Simulation summary

According to ΔSCF with r2SCAN (spin-purified singlet), hBN:C,O [C_B at (1,1) + C_N at (0,0), (1,0) + O_N at (0,1), strain ε = (+3%, +3%)] has a 0–0 transition energy of 2.833 eV. At the ΔSCF r2SCAN level, the NV⁻ center in 3C-SiC under (+0.3, +0.3, +2)% strain shows a 0–0 transition energy of 1.030 eV.